According to r²SCAN-D4//ωB97X-D3(BJ), the dissociative attachment of a free electron to TaHF3 (gas phase, products TaHF2⁻ and F) (remark: not checked against measurements) has a reaction threshold energy from thermochemistry at 0 K of 5.36 eV. According to r²SCAN-D4//ωB97X-D3(BJ), the dissociative attachment of a free electron to LaCl3 (gas phase, products LaCl2⁻ and Cl) (remark: not checked against measurements) has a reaction threshold energy from thermochemistry at 0 K of 4.07 eV. According to r²SCAN-D4//ωB97X-D3(BJ), gas-phase negative ion formation via e⁻ + SnCl2(NH2) → SnCl(NH2) + Cl⁻ (remark: not checked against measurements) has a reaction threshold energy from thermochemistry at 0 K of -1.44 eV. According to B2GP-PLYP-D3(BJ)//ωB97X-D3(BJ), the gas-phase dissociative ionization e⁻ + InCl2(dmp) → InCl(dmp) + Cl⁺ + 2 e⁻ (dmp: 3-dimethylaminopropyl) (remark: not checked against measurements) has a reaction threshold energy from thermochemistry at 0 K of 17.09 eV.